Simulation summary

Calculations on Y2NbMnSi2 (P-4m2) with DFT-r2SCAN yield a d ln μ/d ln V of the magnetic moment μ of 0.80 and a bulk modulus of 93.3 GPa.

With DFT-r2SCAN, we obtain for Fe$_{3}$Rh$_{4}$Sc (P4/mmm) a d ln μ/d ln V of the magnetic moment μ of 0.29 and a bulk modulus of 191 GPa.

Calculations on Ba$_{3}$O$_{6}$Ru (C2/m) with DFT-r2SCAN yield a d ln μ/d ln V of the magnetic moment μ of 0.18 and a bulk modulus of 93.5 GPa.

With DFT-r2SCAN, we obtain for Co$_{2}$Mn (P-3m1) a d ln μ/d ln V of the magnetic moment μ of 0.45 and a bulk modulus of 161 GPa.

Calculations on HfNi4Pt (F-43m) with DFT-r2SCAN yield a d ln μ/d ln V of the magnetic moment μ of 2.08 and a bulk modulus of 224 GPa.

Calculations on Ge$_{5}$V$_{6}$ (Ibam) with DFT-r2SCAN yield a d ln μ/d ln V of the magnetic moment μ of 5.05 and a bulk modulus of 122 GPa.

Calculations on CeHRuSi (P4/nmm) with DFT-r2SCAN yield a d ln μ/d ln V of the magnetic moment μ of 1.31 and a bulk modulus of 75.2 GPa.

Calculations on ordered Mn$_{2}$Ga$_{0.5}$Al$_{2.5}$ (C2/m) with DFT-r2SCAN yield a d ln μ/d ln V of the magnetic moment μ of 1.17 and a bulk modulus of 90.5 GPa.

With DFT-r2SCAN, we obtain for CaLa$_{9}$Sn$_{2}$ (P4/mmm) a d ln μ/d ln V of the magnetic moment μ of 5.34 and a bulk modulus of 31.6 GPa.

Calculations on V8Cr2Mn (C2/m) with DFT-r2SCAN yield a d ln μ/d ln V of the magnetic moment μ of 17.5 and a bulk modulus of 122 GPa.

Calculations on Er$_{2}$FeSi$_{2}$ (C2/m) with DFT-r2SCAN (remark: 4f moments left out) yield a d ln μ/d ln V of the magnetic moment μ of 1.28 and a bulk modulus of 99.4 GPa.

With DFT-r2SCAN, we obtain for Dy6Co2Al (Immm) (remark: 4f moments left out) a d ln μ/d ln V of the magnetic moment μ of 7.40 and a bulk modulus of 54.9 GPa.

With DFT-r2SCAN, we obtain for FeMn$_{3}$Ta$_{2}$ (P6$_{3}$/mmc) a d ln μ/d ln V of the magnetic moment μ of 2.50 and a bulk modulus of 166 GPa.

Calculations on CoSe$_{6}$Ta$_{2}$ (P-1) with r²SCAN+rVV10 yield a d ln μ/d ln V of the magnetic moment μ of -0.01 and a bulk modulus of 30.5 GPa.

Calculations on Fe$_{2}$Pd$_{8}$Zn (C2/m) with DFT-r2SCAN yield a d ln μ/d ln V of the magnetic moment μ of 0.16 and a bulk modulus of 172 GPa.

Calculations on Sb$_{4}$V$_{3}$ (C2/m) with DFT-r2SCAN yield a d ln μ/d ln V of the magnetic moment μ of 1.32 and a bulk modulus of 77.6 GPa.

Calculations on C1b AuMnSb with DFT-r2SCAN yield a d ln μ/d ln V of the magnetic moment μ of 0.23 and a bulk modulus of 86.9 GPa.

Calculations on Mn$_{4}$Rh$_{5}$Zn (P4/mmm) with DFT-r2SCAN yield a d ln μ/d ln V of the magnetic moment μ of 0.41 and a bulk modulus of 183 GPa.

Calculations on Cr2TaSe6 (C2/m) with r²SCAN+rVV10 yield a d ln μ/d ln V of the magnetic moment μ of 0.36 and a bulk modulus of 32.6 GPa.

Calculations on Co$_{2}$Fe (I4/mmm) with DFT-r2SCAN yield a d ln μ/d ln V of the magnetic moment μ of 0.34 and a bulk modulus of 205 GPa.

Calculations on MnFeIrGa (F-43m) with DFT-r2SCAN yield a d ln μ/d ln V of the magnetic moment μ of 1.04 and a bulk modulus of 165 GPa.

With DFT-r2SCAN, we obtain for Co$_{2}$CrZn (P4/mmm) a d ln μ/d ln V of the magnetic moment μ of 2.01 and a bulk modulus of 142 GPa.

With DFT-r2SCAN, we obtain for AgCoSc$_{2}$Sn$_{2}$ (P3m1) a d ln μ/d ln V of the magnetic moment μ of 1.42 and a bulk modulus of 79.4 GPa.

With DFT-r2SCAN, we obtain for Co$_{2}$GaHf$_{2}$InIr$_{2}$ (P-4m2) a d ln μ/d ln V of the magnetic moment μ of 1.01 and a bulk modulus of 190 GPa.

Calculations on In$_{6}$O$_{12}$Re (R-3) with DFT-r2SCAN yield a d ln μ/d ln V of the magnetic moment μ of -0.02 and a bulk modulus of 170 GPa.

Calculations on Ag$_{2}$Ni$_{2}$O$_{6}$Rh (C2/m) with r²SCAN+U yield a d ln μ/d ln V of the magnetic moment μ of 1.92 and a bulk modulus of 103 GPa.

With r²SCAN+U, we obtain for F$_{6}$Mn$_{3}$O$_{2}$ (P-1) a d ln μ/d ln V of the magnetic moment μ of 0.12 and a bulk modulus of 79.4 GPa.

With DFT-r2SCAN, we obtain for CrGeRh$_{2}$ (I4/mmm) a d ln μ/d ln V of the magnetic moment μ of 0.96 and a bulk modulus of 212 GPa.

Calculations on La2FeIr4P3 (P-4m2) with DFT-r2SCAN yield a d ln μ/d ln V of the magnetic moment μ of 0.75 and a bulk modulus of 186 GPa.

Calculations on Fe$_{4}$PdRh (F-43m) with DFT-r2SCAN yield a d ln μ/d ln V of the magnetic moment μ of 0.46 and a bulk modulus of 184 GPa.

Calculations on BaRh2O6 (P-31m) with DFT-r2SCAN yield a d ln μ/d ln V of the magnetic moment μ of 1.44 and a bulk modulus of 82.9 GPa.

Calculations on CrGe$_{3}$Ni$_{12}$ (P4/mmm) with DFT-r2SCAN yield a d ln μ/d ln V of the magnetic moment μ of 3.09 and a bulk modulus of 210 GPa.